With RPBE//r²SCAN+rVV10, we obtain for the ligand transfer F* + Ga(NMe2)3 → NMe2* + GaF(NMe2)2, which hands NMe2 to a top Zn atom (originally bonded to 4 F and 1 O) on fluorinated wz-ZnO(10-10), 11.9 F nm⁻² (lateral cell area of 1.34 nm²) (remark: r2SCAN+rVV10 missed its lab check on barriers; a higher saddle may lie on the way; its electronic state is in doubt; the path was followed in a higher electronic state; the surface is metastable, as it has a lower form) an ETS − EIS of 2.10 eV, an energy of the TS referenced to the separated reactants of 2.04 eV and a backward barrier from the adsorbed product state of 1.21 eV.
With HSE06, we obtain for an In dangling bond (back-bonded to two P and one O) near the Al2O3/In-terminated InP(001) interface (0.4 Å into the InP from interface 2, the lower cation-terminated (001) face of InP against Al2O3, total charge 0, reaction: In• + HCl → In-Cl + H) (remark: one path at one site in one model; the dangling bond's spin starts on another atom; the released atom ends up bonded, not free; may include a change elsewhere in the stack; not checked against measurements) a formation energy of the initial state from the neutral dangling bond and gas-phase HCl of 0.48 eV, a transition-state energy relative to the isolated neutral dangling bond and gas-phase HCl of 0.76 eV and an energy change from the isolated neutral dangling bond and gaseous HCl to the final state of -0.87 eV.
Calculations on a Ga atom (bonded to 4 O; 3.38 Å from the defect) at interstitial H (charge -1; as H on metal; nearest metals Zn at 1.7 Å, Zn at 1.7 Å, Ga at 3.1 Å, Ga at 3.2 Å and Ga at 3.4 Å) in a-Ga-Zn-O (cation ratio Ga:Zn = 1:1) with r2SCAN (remark: not checked against measurements; a learned potential made the glass; usually not the lowest form at this charge; without the cell's charged background, about 0.2 eV higher per unit of positive charge; with the core hole its sign may differ) yield an initial-state Ga 1s core-level binding energy shift relative to the Ga average in the defect-free film of -0.33 eV and an initial-state gallium 1s core-electron binding energy minus that of the same atom without the defect of -0.04 eV.
With ωB97X-D3(BJ), we obtain for gaseous VCl3(NEt2)⁺ (singlet, cation of: trichloro(diethylamido)vanadium) (remark: the ion is at best metastable) a shortest central atom–ligand distance d(V–Cl) of 2.064 angstrom, a max. central atom-ligand distance d(V-Cl) of 2.089 angstrom, a V–N separation of 1.717 angstrom, a smallest ∠(Cl–V–Cl) of 110 °, a largest chlorine–vanadium–chlorine bond angle of 112 ° and a smallest Cl–V–N valence angle of 106 °.
Calculations on the reaction O-SiH(OH)2* + H2O → O-Si(OH)3* + H2 (co-reactant's ligand exchange; following O-H* + SiH(NMe2)3 → O-SiH(NMe2)2* + HNMe2 and then O-SiH(NMe2)2* + H2O → O-SiH(NMe2)(OH)* + HNMe2 and then O-SiH(NMe2)(OH)* + H2O → O-SiH(OH)2* + HNMe2; the grafted Si is bonded to one O of the surface) on α-cristobalite SiO2(101) surface with 4.9 single silanol groups/nm² (periodic cell with a 1.63 nm² cross section) with rev-vdW-DF2//r²SCAN+rVV10 (remark: r2SCAN+rVV10 missed its lab check on barriers; a higher saddle may lie on the way) yield an intrinsic activation energy (adsorbed state to transition state) of 1.74 eV, an E(TS) − E(separated reactants) of 1.03 eV and a backward activation energy from the adsorbed product complex of 1.96 eV.
Calculations on an F atom (in C5HF6O2; bonded to C; one of 6 alike) of reacted hexafluoroacetylacetone (enol) (split into C5HF6O2 (on N and Si) and H (on N)) on bare β-Si3N4 (0001) surface (adsorbed at an areal density of 0.67/nm²) with r²SCAN+rVV10 (remark: the surface is metastable, as it has a lower form; other products may be lower) yield a fluorine–carbon bond length of 1.34 angstrom and a height above the topmost non-hydrogen atom of the adsorbate-free surface of 2.0 angstrom.
Calculations on the reaction Ru(PhEt)(chd)* → Ru(cyclo[C(CHCH3)CHCHCHCHCH])(chd)* + H* on Ru(10-11) (PhEt: ethylbenzene, chd: 1,3-cyclohexadiene) with harmonic transition-state theory on r²SCAN+rVV10//rev-vdW-DF2 (remark: the same calculation in rev-vdW-DF2 missed its lab check on barriers; an adsorbed state has a lower form, perhaps behind a barrier) yield a log10 kf(200 °C) in s⁻¹ of 11.1, a log10 kf(300 °C) in s⁻¹ of 11.5 and a log10 kf(400 °C) in s⁻¹ of 11.7.
Calculations on the recoil ejection of O from the surface of clean Al(110) + 2.2 O/nm² (topmost O, bonded to 3 Al atoms of the slab, initial velocity along the outward normal, 0.90 nm² supercell, T = 0 K) with r2SCAN (remark: this method missed its lab check on differences between elements' cohesive energies) yield an unrelaxed binding energy of O (cost of removal as a neutral atom, all atoms fixed) of 7.39 eV.
Calculations on Y on Zr's site in monoclinic ZrO2 in P21/c (charge 0, spin 1/2, about C1 symmetry, nucleus: O with 3 Zr at 2.06 to 2.18 Å, 2.68 Å from the atom with the most spin) with HSE06 (remark: a lower, rearranged state exists) yield an isotropic hyperfine interaction with the oxygen-17 nucleus of -9.88 MHz, a ¹⁷O anisotropic HFCC A_aniso (A∥ = A_iso + 2A_aniso) of -10.5 MHz, a spin density integrated over the atom's Voronoi cell of 0.061 electrons, a s-orbital spin population in the atom's PAW sphere of 0.002 electrons and a l = 1 component of the spin population in the atom's PAW sphere of 0.055 electrons.
With HSE06 ΔSCF on r²SCAN+rVV10 geometries, we obtain for an F atom (bonded to 2 Hf of the surface) of reacted NF3 (split into F2N (on N) and F (on Hf)) on aminated monoclinic HfO2(001) slab with 3.8 NH2 and 3.8 OH per nm², both in bridge sites (adsorbed at an areal density of 0.95/nm²) (remark: its lab check passed, but had no case like this; the surface is metastable, as it has a lower form; other products may be lower) a F 1s core ionization energy (relative to the vacuum level of the surface with no adsorbate, calibrated using one experimental peak) of 689.19 eV.
Calculations on interstitial O complexed with substitutional S on the C site in 4H-silicon carbide (4H host, S = 1/2 center on the quasi-cubic carbon lattice site, net charge +1, near-C1 geometry) with DD-PBE0 on HSE06 geometries (remark: this charge is never the stable one) yield a sum of C atomic spin populations of 0.77 electrons, a sum of O atomic spin populations of 0.12 electrons, a sum of S atomic spin populations of 0.00 electrons and a sum of Si atomic spin populations of 0.11 electrons.
With r²SCAN-D4/SMD//B3LYP-D4, we obtain for the aqueous oxidation of the Si-Si bond of Si(OH)3-SiH2PH2 (a cluster model of phosphorus-doped silicon) by HO2⁻ (3 extra explicit H2O, [etchant] = 1 M, multistep oxidation pathway) (remark: this method missed its lab check) a ΔGRC relative to isolated reactants (T = 25 °C) of -22.5 kJ/mol, a free energy of the Si–O bond-forming transition state TS1 relative to the isolated reactants at 25 °C of 18.1 kJ/mol, a ΔG(INT) vs. separated reactants (adduct, 25 °C) of -1.8 kJ/mol, a ΔG‡ of TS2 for Si–O formation with Si–Si cleavage, O–O cleavage and H transfer at 25 °C, measured from the separated reactants of -9.1 kJ/mol and a Gibbs energy ΔG of the post-reactive complex relative to the reactants at infinite separation (25 °C) of -554.3 kJ/mol.
Calculations on RuCl2(CO)3 adsorbate on RuSi(110) in the CsCl structure, terminated by both Ru and Si, carrying 5.1 preadsorbed Cl per nm² (simulation cell of 0.97 nm² in the surface plane) with rev-vdW-DF2 (remark: the surface itself rearranges; an adsorbed state may be short-lived) yield a length of the longest Ru-Cl bond within the adsorbed species of 2.52 angstrom.
Calculations on gaseous AlMe3(NCMe) (name: (acetonitrile)trimethylaluminium) with G0W0@ωB97X-D3(BJ)//ωB97X-D3(BJ) yield a BE of occupied level 1 (levels counted from the highest, degeneracies grouped) of 9.0 eV.
Calculations on a surface Ir atom (bonded to 9 Ir, and to S of the adsorbate; 1.0 Å below the adsorbate-free surface's top heavy atom) beside intact adsorbed SOCl2 on Ir(111)-(2×2) with 0.25 ML of O in fcc sites (adsorbed at an areal density of 0.98/nm²) with RPBE ΔSCF on r²SCAN+rVV10 geometries (remark: at best metastable, as a reacted form is lower) yield an EB(Ir 4f7/2) (EF = 0, calibrated to one experimental line) of 60.61 eV and an EB(Ir 4f7/2) − EB(substrate Ir 4f7/2) of -0.20 eV.
With HSE06 (partly with r²SCAN force constants) + T-matrix and Boltzmann transport, we obtain for substitutional H on the P site in c-boron phosphide (defect charge -1, spin moment 1 μB, off-site H configuration, n_def = 1×10²⁰ cm⁻³, scattering by free carriers excluded) (remark: the same calculation in r2SCAN missed its lab check on dopants that give free carriers; leaves out scattering by the defect's spin or reorientation; from a small supercell, whose images affect the defect strongly) a mean phonon scattering rate at 1.5 THz due solely to defect-induced IFC changes of 0.24 ns⁻¹, a mean phonon scattering rate at 2 THz due solely to defect-induced IFC changes of 0.87 ns⁻¹, a mean phonon scattering rate at 3 THz due solely to defect-induced IFC changes of 12 ns⁻¹, a mean phonon scattering rate at 4 THz due solely to defect-induced IFC changes of 150 ns⁻¹, a mean phonon scattering rate at 6 THz due solely to defect-induced IFC changes of 160 ns⁻¹ and a mean phonon scattering rate at 8 THz due solely to defect-induced IFC changes of 140 ns⁻¹.